First-principles data

compound, space group, system, theory, remark, result
Pd₉ZnBi₂, "P4/mmm, No. 123", -, optB88-vdW, -, electronic DOS in a window of about ±0.4 eV centered on the Fermi energy 0.501 states/eV per atom
Hf₅Ta₂C₇, "P1̄, No. 2", "neutral V_C (next to 3 Hf and 3 Ta), 28-atom cell", HSE06, -, electronic DOS in a window of about ±0.4 eV centered on the Fermi energy 0.174 states/eV per atom
RuCoCu2Al6, P3m1, "neutral Cu vacancy (next to 8 Al and 3 Co), 30-atom cell", r²SCAN+rVV10, -, electronic DOS in a window of about ±0.4 eV centered on the Fermi energy 0.364 states/eV per atom
LaNbSi₃, "P6₃/mmc, No. 194", "neutral Nbᵢ, 30-atom cell", PBEsol, -, electronic DOS in a window of about ±0.4 eV centered on the Fermi energy 0.424 states/eV per atom
TaPd, "P4/nmm, No. 129", "Pb_Pd, 1 in 16", HSE06, -, electronic DOS in a window of about ±0.4 eV centered on the Fermi energy 0.482 states/eV per atom
TiNi₂Si₆, "P3̄m1, No. 164", "neutral V_Ni, 36-atom cell", PBEsol, -, electronic DOS in a window of about ±0.4 eV centered on the Fermi energy 0.397 states/eV per atom
Sc₄Ge₂O, "I4/mmm, No. 139", "Si_Ge, 1 in 10", r²SCAN+SOC, -, electronic DOS in a window of about ±0.4 eV centered on the Fermi energy 0.750 states/eV per atom
Ir₂NiGa, "Fm3̄m, No. 225", -, r2SCAN, -, electronic DOS in a window of about ±0.4 eV centered on the Fermi energy 0.648 states/eV per atom; spin polarization near the Fermi level -54.16 %; largest single-site spin moment (m_max) 1.072 μB
SnSi₃CGe₃, "Pmm2, No. 25", "neutral V_Ge (next to 2 Si and 2 Sn), 32-atom cell", HSE06, -, electronic DOS in a window of about ±0.4 eV centered on the Fermi energy 0.134 states/eV per atom
La₃IrIn₃Sn₂, "P31m, No. 157", "neutral V_La, 27-atom cell", r2SCAN, -, electronic DOS in a window of about ±0.4 eV centered on the Fermi energy 0.367 states/eV per atom
ZrCo4P2, P42/mnm, -, PBEsol, -, electronic DOS in a window of about ±0.4 eV centered on the Fermi energy 1.070 states/eV per atom; spin polarization near the Fermi level -7.81 %; Voigt–Reuss–Hill shear modulus 115.7 GPa; VRH Young's modulus 299.4 GPa; C11 355.9 GPa; C12 195.0 GPa
Ru3NiAl6, Amm2, "neutral Al vacancy (site 2 of 6), 30-atom cell", HISS, "doubtful: the average over energy may be far from the value at the Fermi level itself, and can even change the other way", electronic DOS in a window of about ±0.4 eV centered on the Fermi energy 0.206 states/eV per atom
NbMo₃S₃Se₅, "Cm, No. 8", "neutral V_S (next to 3 Mo), 24-atom cell", LDA, -, electronic DOS in a window of about ±0.4 eV centered on the Fermi energy 0.411 states/eV per atom
Zr2Ta2AlC3, P3m1, "B substituting for C (site 4 of 6), 1 in 24", r²SCAN+SOC, -, electronic DOS in a window of about ±0.4 eV centered on the Fermi energy 0.292 states/eV per atom
corundum-type Ti2O3, R-3c, -, MS1, -, electronic DOS in a window of about ±0.4 eV centered on the Fermi energy 0.367 states/eV per atom
Mg7CuPb4, Imm2, close pair, PBEsol, -, electronic DOS in a window of about ±0.4 eV centered on the Fermi energy 0.233 states/eV per atom; pair association energy (negative favors association) -0.124 eV